formula  space group  case  functional  result  experiment
NaCaIBr₂  Cmcm  -  r²SCAN+rVV10  ρ 3.71 g/cm3; crystal binding energy relative to isolated atoms 3.49 eV per atom  -
TaSeS  P3m1  -  optB86b-vdW  ρ 7.91 g/cm3; energy relative to the most stable decomposition products 24 meV per atom; density of states at the Fermi energy 0.54 per eV per atom  -
calcium beryllium oxide CaBeO₂  I4̄2d  -  r²SCAN  ρ 3.33 g/cm3; energy relative to the most stable decomposition products 186 meV per atom; crystal binding energy relative to isolated atoms 5.80 eV per atom  -
Zr2N  P42/mnm  -  r²SCAN  ρ 6.74 g/cm3; energy relative to the most stable decomposition products -34 meV per atom; crystal binding energy relative to isolated atoms 6.77 eV per atom; density of states at the Fermi energy 0.43 per eV per atom  -
intermetallic LaPd₅Al₂  I4/mmm  -  r²SCAN  ρ 9.11 g/cm3; energy relative to the most stable decomposition products -7 meV per atom; crystal binding energy relative to isolated atoms 4.85 eV per atom; density of states at the Fermi energy 0.29 per eV per atom  -
chromium molybdenum fluoride CrMoF₆  R3̄  -  r²SCAN+U  ρ 4.23 g/cm3; energy relative to the most stable decomposition products -6 meV per atom  -
bismuth fluoride BiF₄  Cmce  -  r²SCAN+rVV10  ρ 7.61 g/cm3; energy relative to the most stable decomposition products 102 meV per atom; crystal binding energy relative to isolated atoms 3.37 eV per atom; density of states at the Fermi energy 0.34 per eV per atom  -
cesium silver sulfide CsAg₃S₂  C2/m  -  r²SCAN+rVV10  ρ 6.08 g/cm3; energy relative to the most stable decomposition products -17 meV per atom; crystal binding energy relative to isolated atoms 3.25 eV per atom  -
ZrTe2Br2  C2/m  -  r²SCAN+rVV10  ρ 5.45 g/cm3; crystal binding energy relative to isolated atoms 3.89 eV per atom  -
V₃BC₂  P3̄m1  -  r²SCAN  ρ 5.70 g/cm3; crystal binding energy relative to isolated atoms 6.51 eV per atom; density of states at the Fermi energy 0.659 per eV per atom  -
intermetallic SrPd₂Al₂  I4/mmm  -  r²SCAN  ρ 5.84 g/cm3; energy relative to the most stable decomposition products 32 meV per atom; crystal binding energy relative to isolated atoms 4.19 eV per atom; density of states at the Fermi energy 0.44 per eV per atom  -
Al2SiO5  Pnnm  no spin  r²SCAN+rVV10  ρ 3.17 g/cm3; crystal binding energy relative to isolated atoms 6.57 eV per atom  Al2SiO5 (andalusite, Pnnm): density = 3.2 g/cm³ (approximate)
Ge₃Br₄Cl₂  P1̄  -  r²SCAN+rVV10  ρ 3.83 g/cm3; energy relative to the most stable decomposition products 26 meV per atom; crystal binding energy relative to isolated atoms 2.97 eV per atom  -
hafnium tin phosphide Hf₂SnP  P6₃/mmc  -  r²SCAN  ρ 10.27 g/cm3; energy relative to the most stable decomposition products 55 meV per atom; crystal binding energy relative to isolated atoms 5.73 eV per atom; density of states at the Fermi energy 0.68 per eV per atom  -
IrTe2  C2/m  -  r²SCAN+rVV10  ρ 10.37 g/cm3; energy relative to the most stable decomposition products -59 meV per atom; crystal binding energy relative to isolated atoms 4.54 eV per atom; density of states at the Fermi energy 0.17 per eV per atom  IrTe2 (P-3m1): density = 10.3 g/cm³ (X-ray density)
YInSiO₅  C2/c  -  r²SCAN  ρ 5.05 g/cm3; energy relative to the most stable decomposition products 9 meV per atom; crystal binding energy relative to isolated atoms 6.15 eV per atom  -
intermetallic SrTl₃  P6₃/mmc  -  r²SCAN  ρ 9.61 g/cm3; energy relative to the most stable decomposition products 18 meV per atom; crystal binding energy relative to isolated atoms 2.33 eV per atom; density of states at the Fermi energy 0.61 per eV per atom  -
uranium ruthenium germanide URuGe  Pnma  non-spin-polarized  r²SCAN  ρ 12.17 g/cm3; crystal binding energy relative to isolated atoms 5.64 eV per atom; density of states at the Fermi energy 1.498 per eV per atom  -
TiO(SO₄)  Pnma  -  r²SCAN  ρ 2.76 g/cm3; energy relative to the most stable decomposition products 6 meV per atom; crystal binding energy relative to isolated atoms 5.33 eV per atom  TiO(SO4) (orthorhombic, Pmn21): density = 2.96 g/cm³
lead iodide PbI₂  Pn3̄m  -  r²SCAN+rVV10  ρ 4.41 g/cm3; energy relative to the most stable decomposition products 299 meV per atom; crystal binding energy relative to isolated atoms 2.44 eV per atom  PbI2 (P-3m1): density = 6.16 g/cm³ (specific gravity), cohesive energy = 1.97 eV per atom
L12 YPt₃  -  -  r²SCAN+rVV10  ρ 16.50 g/cm3; crystal binding energy relative to isolated atoms 6.73 eV per atom; density of states at the Fermi energy 0.714 per eV per atom  -
intermetallic HfTa₂Os₂  I4/mmm  -  r²SCAN  ρ 18.19 g/cm3; energy relative to the most stable decomposition products 33 meV per atom; crystal binding energy relative to isolated atoms 8.21 eV per atom; density of states at the Fermi energy 0.42 per eV per atom  -
Sc(SCN)S  P2₁/m  -  r²SCAN+rVV10  ρ 2.02 g/cm3; energy relative to the most stable decomposition products 177 meV per atom; crystal binding energy relative to isolated atoms 5.51 eV per atom  -
Bi₂InS₄Cl  C2/m  -  r²SCAN+rVV10  ρ 5.81 g/cm3; energy relative to the most stable decomposition products 17 meV per atom; crystal binding energy relative to isolated atoms 3.37 eV per atom  -